HSE06 run on VRb3Br7 (Cm) finished: theoretical smallest direct gap = 1.53 eV
HSE06 run on Ca2O2Cl2 (C2/m) finished: theoretical smallest direct gap = 5.26 eV, theoretical band gap with SOC = 5.03 eV
HSE06 run on K3Na2TcO6 (C2/m) finished: theoretical smallest direct gap = 2.81 eV, theoretical band gap with SOC = 2.70 eV
HSE06 run on LaCN2Br (P2_1/m) finished: theoretical smallest direct gap = 4.70 eV, theoretical band gap with SOC = 4.53 eV
r2SCAN+rVV10 run on Ba2GaTiS5 (Cmc21) finished: theoretical smallest direct gap = 0.77 eV
HSE06 run on RbKFeCl4 (P21) finished: theoretical smallest direct gap = 3.71 eV
r2SCAN+rVV10 run on CsLaFeS3 (P21/m) finished: theoretical smallest direct gap = 0.35 eV
HSE06 run on Ca2MgWO6 (calcium magnesium tungstate) (C2/m) finished: theoretical smallest direct gap = 4.68 eV, theoretical band gap with SOC = 4.62 eV, theoretical min. direct gap (incl. SOC) = 4.65 eV
HSE06 run on AgSbTeO6 (P-31c) finished: theoretical smallest direct gap = 1.90 eV, theoretical band gap with SOC = 1.85 eV, theoretical min. direct gap (incl. SOC) = 1.85 eV
HSE06 run on RuRbCs2Cl6 (Fm-3m) finished: theoretical smallest direct gap = 2.21 eV
HSE06 run on BeRb2Br4 (P2_1/m) finished: theoretical smallest direct gap = 5.72 eV, theoretical band gap with SOC = 5.65 eV
r2SCAN+U run on GaInNiO4 (Imma) finished: theoretical smallest direct gap = 1.84 eV
HSE06 run on CsGaCl4 (Pnma) finished: theoretical smallest direct gap = 6.15 eV, theoretical band gap with SOC = 6.15 eV
HSE06 run on Ba5Pt2GaO11 (Pnma) finished: theoretical smallest direct gap = 0.76 eV
HSE06 run on Cs4B9Se9 (P-1) finished: theoretical smallest direct gap = 3.43 eV, theoretical band gap with SOC = 3.31 eV
HSE06 run on W2MgBa3O9 (C2) finished: theoretical smallest direct gap = 0.86 eV
r2SCAN+rVV10 run on SnBa5Te6 (C2/m) finished: theoretical smallest direct gap = 2.15 eV, theoretical band gap with SOC = 1.83 eV
HSE06 run on Fe3Ca3SbSi2O14 (P321) finished: theoretical smallest direct gap = 4.26 eV, theoretical band gap with SOC = 4.07 eV
r2SCAN+rVV10 run on AlHTe (P1) finished: theoretical smallest direct gap = 2.68 eV, theoretical band gap with SOC = 1.76 eV
HSE06 run on ReLiKBr6 (P-31c) finished: theoretical smallest direct gap = 2.89 eV
HSE06 run on C18H10S2 (P2_1/c) finished: theoretical smallest direct gap = 3.05 eV, theoretical band gap with SOC = 2.96 eV
HSE06 run on FeOsO4 (I41md) finished: theoretical smallest direct gap = 1.38 eV
HSE06 run on La3SbO7 (P-1) finished: theoretical smallest direct gap = 4.88 eV, theoretical band gap with SOC = 4.80 eV, theoretical min. direct gap (incl. SOC) = 4.87 eV
HSE06 run on olivine-type Mg2SiSe4 finished: theoretical smallest direct gap = 3.07 eV, theoretical band gap with SOC = 3.07 eV